Computed values

tetragonal Sn2HgBi2 [P4/mbm], (100) face, 8.6 Å film / PBEsol (remark: doubtful) / average DOS within approximately ±0.2 eV of the Fermi level 0.475 states/eV per atom
hexagonal LuAgSn [P6_3mc], (10-10) face, 8.0 Å film / optB88-vdW / average DOS within approximately ±0.2 eV of the Fermi level 0.571 states/eV per atom
orthorhombic Ta2Rh3 [Fdd2], (010) face, 9.8 Å film / r2SCAN+SOC / average DOS within approximately ±0.2 eV of the Fermi level 0.888 states/eV per atom
MgScCu2Ga2 [P-3m1], (11-20) surface, 4.2 Å film / vdW-DF3-opt1 / average DOS within approximately ±0.2 eV of the Fermi level 0.670 states/eV per atom
Pt2Pd2Ni5 [C2/m], (100) surface, 5.2 Å film / HSE06 / average DOS within approximately ±0.2 eV of the Fermi level 0.293 states/eV per atom / spin polarization near the Fermi level -25.70 % / largest local magnetic moment (spin contribution) 1.265 μB
tetragonal V2Ir3Zn [P4/mmm], (101) face, 10.7 Å film / OFR2 / average DOS within approximately ±0.2 eV of the Fermi level 0.801 states/eV per atom
cubic MgYNiCu [F-43m] / PBEsol / average DOS within approximately ±0.2 eV of the Fermi level 0.662 states/eV per atom / average Fermi velocity 5.414 10⁵ m/s / polycrystalline shear modulus in the Voigt-Reuss-Hill approximation 28.71 GPa / aggregate Young's modulus Y (VRH) 77.40 GPa / elastic constant C11 122.5 GPa / elastic constant C12 66.01 GPa
Ta5Mo2 [R-3m], (0001) surface, 13.0 Å film / LDA / average DOS within approximately ±0.2 eV of the Fermi level 1.162 states/eV per atom
monoclinic Ti4TaRu [C2/m], (010) face, 8.9 Å film / vdW-DF3-opt1 / average DOS within approximately ±0.2 eV of the Fermi level 1.335 states/eV per atom
Sc3GaO, (110) thin film, about 13 Å thick (on the ordered crystal's own axes) / BEEF-vdW / average DOS within approximately ±0.2 eV of the Fermi level 0.882 states/eV per atom
La3Pd3Ge, (010) thin film, about 9 Å thick (on the ordered crystal's own axes), with Lu for the outermost La / r2SCAN / average DOS within approximately ±0.2 eV of the Fermi level 0.645 states/eV per atom
rhombohedral BaNiSn2 [R-3m] / rMS-RPBEl / average DOS within approximately ±0.2 eV of the Fermi level 0.426 states/eV per atom / average Fermi velocity 5.877 10⁵ m/s